When the band of the Si-O stretch of O bonded to Hf and Si (mixed with the Si-O stretch of OH bonded to Si; one mode per cell) at the reacting site before the step O-H* + O-Hf(C5H5)(NMe2)2* → (O)2Hf(C5H5)(NMe2)* + HNMe2 (earlier: HfCp(NMe2)3 binds at O-H and loses NMe2 as HNMe2) on amorphous SiO2 with 4.1 OH per nm² (1.5 nm² cell) is calculated with PBEsol (remark: one small patch, and a learned potential made the glass), the average interatomic distance in the bonds that stretch is 1.626 angstrom.
We ran PBEsol on the band of the O-H stretch of OH bonded to Ga (one mode per cell) at the reacting site before the step O-GaMe2* + H2O → O-GaMe(OH)* + CH4 (earlier: GaMe3 binds at O-H and loses Me as CH4) on amorphous InGaZnO4 with 6.9 OH per nm² (1.2 nm² cell) (remark: one small patch, and a learned potential made the glass) and found that its average interatomic distance in the bonds that stretch is 0.971 angstrom.
When the band of the Si-N stretch of NH2 bonded to Si (3 modes per cell) at the reacting site before the step N-H* + Si(nPr)Cl3 → N-Si(nPr)Cl2* + HCl on β-Si3N4(0001) surface terminated with 6.0 NH2 and 6.0 NH per nm² (computational cell 1.5 nm² in area) is calculated with r2SCAN+rVV10, the average interatomic distance in the bonds that stretch is 1.728 angstrom and the bond-projected interatomic force constant in Cartesian coordinates is 20.2 eV/Å².
When the band of the O-H stretch of OH bonded to Si (one mode per cell) at the reacting site after the step H2O(g) → OH* + H* (at the two atoms of one dimer (bare Si and bare Ge)) on otherwise H-terminated Si(001)-2×1 (computational cell 2.4 nm² in area) is calculated with PBEsol (remark: the product may have lower forms), the average interatomic distance in the bonds that stretch is 0.972 angstrom.
When the band of the O-H stretch of hydrogen-bonded OH bonded to two Hf (the lower in wavenumber of 2 such; one mode per cell) at the reacting site after the step O-H* + MoO2Cl2 → O-MoO2Cl* + HCl on (001) facet of monoclinic HfO2 hydroxylated to 7.6 bridging OH sites per nm² (computational cell 1.1 nm² in area) is calculated with r2SCAN+rVV10 (remark: the product may have lower forms), the average interatomic distance in the bonds that stretch is 1.002 angstrom, the bond-projected interatomic force constant in Cartesian coordinates is 32.1 eV/Å² and the H···O hydrogen bond distance is 1.72 angstrom.